Computed values

When SrBi2S4 (space group R-3m) (R-3m order with 20% unlike pairs) is calculated with DFT (LDA) (remark: doubtful: it includes the strain energy of another functional's geometry), the E − E(R-3m order, 40% unlike pairs) is 158.7 meV atom⁻¹.
We ran BEEF-vdW on Ca4As2HBr (space group R3m) (R3m order with 30% unlike pairs) (remark: doubtful: it includes the strain energy of another functional's geometry) and found that its E − E(R-3m order, 40% unlike pairs) is 106.9 meV atom⁻¹.
We ran MS-PBEl on Pb4S2SeTe (space group R3m) (R3m order with 10% unlike pairs) (remark: doubtful: it includes the strain energy of another functional's geometry) and found that its E − E(R-3m order, 40% unlike pairs) is -0.688 meV atom⁻¹.
When Ca4As2ClI (space group R3m) (R3m order with 20% unlike pairs) is calculated with MACE-MPA-0 (machine-learned potential), the E − E(R-3m order, 40% unlike pairs) is 174.6 meV atom⁻¹.
We ran MACE-MPA-0 (machine-learned potential) on GeAs2Te4 (space group R-3m) (R-3m order with 20% unlike pairs) (remark: doubtful: it includes the strain energy of another functional's geometry) and found that its E − E(R-3m order, 40% unlike pairs) is 4.508 meV atom⁻¹.
When SiSb2Te4 (space group R3m) (R3m order with 10% unlike pairs) is calculated with PET-OMAD-S (machine-learned potential) (remark: doubtful: it includes the strain energy of another functional's geometry), the E − E(R-3m order, 40% unlike pairs) is 3.749 meV atom⁻¹.